Simulation summary

V2WO8 in Cm by r2SCAN → slope of ω(P) for the highest-energy phonon -7.5 cm-1/GPa, Gruneisen parameter of the highest phonon mode -0.47, smallest Gruneisen parameter of phonon modes at 50 cm-1 and above -1.69, volumetric elastic modulus 65 GPa
lanthanum oxycyanamide (La2O2(CN2)) in P-3m1 by r2SCAN → electronic part of the relative permittivity (ε_el) 3.96, phonon contribution to the static permittivity 9.17, real part of the refractive index 1.99, refractive index anisotropy (Δn) 0.282, below-gap reflectance 0.110, electronic polarizability α_e 13.8 Å³ per formula unit
SrMg2VF8 in Cmmm by r²SCAN+U and HSE06 → electronic part of the relative permittivity (ε_el) 2.06, phonon contribution to the static permittivity 5.01, real part of the refractive index 1.44, refractive index anisotropy (Δn) 0.042, below-gap reflectance 0.032, electronic polarizability α_e 9.86 Å³ per formula unit
wurtzite boron monophosphide by r2SCAN → effective longitudinal optical phonon frequency 101 meV